Task: estimate the r2SCAN+rVV10 result for ordered InSe0.75S0.25(0 1 0) [No. 31] (terminated by 2 In, with 2 Se beneath).
Answer: outward shift δz of outer In atoms with respect to mid-slab 0.01 Å

Task: estimate the r²SCAN result for La5Ir2O12(1 1 -2) [No. 12] (O-terminated, with IrO4 beneath).
Answer: outward shift δz of outer O atoms with respect to mid-slab -0.09 Å

Q: What does r²SCAN give for cubic Laves phase HoIr2(3 1 1) (terminated by a half-occupied layer of Ir, with Ho beneath)?
A: The outward shift δz of outer Ir atoms with respect to mid-slab is -0.34 Å.

Task: estimate the r²SCAN result for Tl3AsO4(10-10) [No. 173] (Tl-terminated, with O and Tl beneath).
Answer: outward shift δz of outer Tl atoms with respect to mid-slab -0.16 Å

Task: estimate the r²SCAN result for NbFe4Ru(1 0 0) [No. 216] (terminated by a half-occupied layer of Ru, with 2 Fe beneath).
Answer: outward shift δz of outer Ru atoms with respect to mid-slab -0.49 Å

Q: What does r²SCAN give for Zr8Co2N(0 0 1) [No. 12] (Zr-terminated, with Zr and Co beneath)?
A: The outward shift δz of outer Zr atoms with respect to mid-slab is -0.14 Å.

Q: What does r²SCAN give for the (100) surface of beta-B2O3 [Cmc21] (ending in O over B)?
A: The outward shift δz of outer O atoms with respect to mid-slab is 0.07 Å.

Task: estimate the r²SCAN result for Y2Mn2B2C(2 0 -1) [No. 12] (terminated by a half-occupied layer of C, with Y beneath).
Answer: outward shift δz of outer C atoms with respect to mid-slab -0.31 Å

Q: What does r2SCAN+U give for NiC2O4(0 1 0) [No. 14] (terminated by 2 O, with C beneath)?
A: The outward shift δz of outer O atoms with respect to mid-slab is 0.05 Å.

Task: estimate the r²SCAN result for Cu3NbO4(1 1 0) [No. 121] (terminated by a half-occupied layer of Cu, with O beneath).
Answer: outward shift δz of outer Cu atoms with respect to mid-slab -0.42 Å

Task: estimate the r2SCAN+rVV10 result for C6H4Cl2CuN2S(0 0 1) [No. 11] (terminated by 2 H, with a half-occupied layer of C and C2H2 beneath).
Answer: outward shift δz of outer H atoms with respect to mid-slab 0.04 Å

Q: What does r²SCAN give for the (101) surface of Ta2AuAl [I4/mmm] (ending in half a plane of Au over Ta)?
A: The outward shift δz of outer Au atoms with respect to mid-slab is -0.22 Å.

Task: estimate the r2SCAN+rVV10 result for C3H8Cl5N2NaO2Os(1 0 0) [No. 2] (H-terminated, with H, C (out of CHN), N (out of HNClO), Cl, C, HClO (out of HNClO), H, HN (out of CHN), C, NaOs and H beneath).
Answer: outward shift δz of outer H atoms with respect to mid-slab -1.41 Å

Task: estimate the r2SCAN+rVV10 result for C6H8MnO4(3 1 -1) [No. 15] (terminated by H (out of HCO), with O (out of H2O), H, H (out of HC), C (out of HC), 2 H (out of H2O), C, H, CO (out of HCO) and MnHC2 beneath).
Answer: outward shift δz of outer H atoms with respect to mid-slab 0.13 Å

Q: What does r²SCAN give for pyrochlore In2Si2O7(1 1 0) (terminated by a half-occupied layer of InSi, with 2 O beneath)?
A: The outward shift δz of outer Si atoms with respect to mid-slab is -1.59 Å and the outward shift δz of outer In atoms with respect to mid-slab is 0.26 Å.

Task: estimate the r²SCAN result for Sr3W2N6(1 0 1) [No. 139] (WN-terminated, with N beneath).
Answer: outward shift δz of outer W atoms with respect to mid-slab -0.07 Å and outward shift δz of outer N atoms with respect to mid-slab 0.32 Å

Task: estimate the r²SCAN result for the (0001) surface of Ta5Al3C [P63/mcm] (ending in half a plane of Ta2C over Ta3Al3).
Answer: outward shift δz of outer Ta atoms with respect to mid-slab -0.08 Å and outward shift δz of outer C atoms with respect to mid-slab -0.95 Å

Task: estimate the r²SCAN result for CaCl2-type PtO2(1 1 0) (O-terminated, with O and 2 Pt beneath).
Answer: outward shift δz of outer O atoms with respect to mid-slab 0.06 Å

Q: What does r2SCAN+rVV10 give for the (001) surface of PdSiSe3 [C2/m] (ending in Se over Si)?
A: The outward shift δz of outer Se atoms with respect to mid-slab is -0.02 Å.

Q: What does r²SCAN give for Sc5Bi3S(11-22) [No. 193] (Bi-terminated, with 2 Sc beneath)?
A: The outward shift δz of outer Bi atoms with respect to mid-slab is 0.01 Å.

Q: What does r²SCAN give for MgPd5(0 1 0) [No. 65] (terminated by 2 Pd, with MgPd beneath)?
A: The outward shift δz of outer Pd atoms with respect to mid-slab is -0.04 Å.

Q: What does r2SCAN+rVV10 give for the (100) surface of La6SnP4 [Cmcm] (ending in La6SnP4 over La6SnP4)?
A: The outward shift δz of outer P atoms with respect to mid-slab is -0.11 Å and the outward shift δz of outer Sn atoms with respect to mid-slab is -0.34 Å.

Q: What does r2SCAN+rVV10 give for CsSmS2(10-14) [No. 166] (S-terminated, with CsSm beneath)?
A: The outward shift δz of outer S atoms with respect to mid-slab is -0.06 Å.

Task: estimate the r²SCAN result for DyCuPb(10-10) [No. 186] (terminated by a half-occupied layer of Dy, with CuPb beneath).
Answer: outward shift δz of outer Dy atoms with respect to mid-slab -0.51 Å

Task: estimate the r2SCAN+rVV10 result for TlGdTe2(0001) [No. 166] (terminated by a half-occupied layer of Tl, with Te beneath).
Answer: outward shift δz of outer Tl atoms with respect to mid-slab -0.38 Å

Task: estimate the r²SCAN result for HoMnSi(0 0 1) [No. 62] (Ho-terminated, with Si beneath).
Answer: outward shift δz of outer Ho atoms with respect to mid-slab -0.08 Å

Q: What does r2SCAN+rVV10 give for the (101) surface of C2H2F3KO4S [P21/c] (ending in F (out of KHSF) over C (out of COF), half a plane of F, OF (out of COF), H, C, 2 O, O, KHSF, KHS (out of KHSF) and O)?
A: The outward shift δz of outer F atoms with respect to mid-slab is -0.50 Å.

Task: estimate the r²SCAN result for NiPdSi2(0 0 1) [No. 11] (Si-terminated, with Pd beneath).
Answer: outward shift δz of outer Si atoms with respect to mid-slab -0.21 Å

Task: estimate the r²SCAN result for Sc6AsS5(1 3 1) [No. 12] (Sc6AsS5-terminated, with Sc6AsS5 beneath).
Answer: outward shift δz of outer Sc atoms with respect to mid-slab -0.19 Å, outward shift δz of outer S atoms with respect to mid-slab 0.10 Å and outward shift δz of outer As atoms with respect to mid-slab 0.29 Å

Task: estimate the r²SCAN result for L21 Co2HfAl(1 0 0) (terminated by a half-occupied layer of Co, with HfAl beneath).
Answer: outward shift δz of outer Co atoms with respect to mid-slab -0.20 Å

Task: estimate the r²SCAN result for Ni3Sn4(1 0 0) [No. 12] (terminated by a half-occupied layer of Ni, with Sn beneath).
Answer: outward shift δz of outer Ni atoms with respect to mid-slab -0.35 Å

Q: What does r²SCAN give for CaHfPt2(1 0 2) [No. 123] (Pt-terminated, with CaHf beneath)?
A: The outward shift δz of outer Pt atoms with respect to mid-slab is -0.36 Å.